We ran PET-OMAD-S (machine-learned potential) on BGa<sub>3</sub>NSb<sub>3</sub> (space group Amm2, orthorhombic) and found that its bulk modulus is 71 GPa.
We ran HSE06 on Cl<sub>4</sub>CsK<sub>2</sub>Rb (space group P2/m, monoclinic) and found that its lowest optical phonon at the zone centre (negative if imaginary) is 42.53 cm⁻¹.
We ran rSCAN on Ag<sub>3</sub>FO<sub>4</sub>Se (space group P-43m, cubic) and found that its formation energy is -0.7 eV per atom.
When Cl<sub>6</sub>HgNa<sub>2</sub>Pb (space group R3, rhombohedral) (+0.75% [1-100] uniaxial strain) is calculated with r2SCAN (remark: without LO-TO splitting), the highest zone-center phonon frequency is 239 cm⁻¹.
We ran PET-OMat-S (machine-learned potential) on CN<sub>4</sub>Ti<sub>2</sub>V<sub>3</sub> (space group P-6m2, hexagonal) and found that its bulk modulus is 302 GPa.
When Cl<sub>2</sub>K<sub>3</sub>N<sub>4</sub>Na (space group Cm, monoclinic) is calculated with HSEsol, the density of states within about 0.2 eV of the Fermi level is 0.282 states/eV per atom.
When AlInSe<sub>4</sub>Zn (space group I-4, tetragonal) is calculated with r2SCAN+rVV10, the mean electron effective mass is 0.18 electron masses.
We ran vdW-DF-C09 on Al<sub>3</sub>NiPd<sub>2</sub> (space group P4/mmm, tetragonal) and found that its formation energy is -0.8 eV per atom.
We ran r2SCAN on Co5As (space group Cmmm) (remark: doubtful: it relaxed to a cell whose proportions differ from the given one's by over 8%) and found that its lowest optical phonon at the zone centre (negative if imaginary) is 102.0 cm⁻¹.
When C<sub>5</sub>Si<sub>2</sub>Ta<sub>2</sub>Ti (space group P3m1, trigonal) (-1.5% biaxial strain parallel to (11-20)) is calculated with r2SCAN+rVV10+SOC, the density of states within about 0.2 eV of the Fermi level is 0.262 states/eV per atom.
We ran PET-MAD-S 1.6 (machine-learned potential) on AgZnSH (space group R-3m) and found that its lowest optical phonon at the zone centre (negative if imaginary) is -94.02 cm⁻¹.
When Cd<sub>2</sub>GeP<sub>4</sub>Si (space group I-4, tetragonal) (at p = 3 GPa) is calculated with PBEsol (remark: without LO-TO splitting), the highest zone-center phonon frequency is 483 cm⁻¹.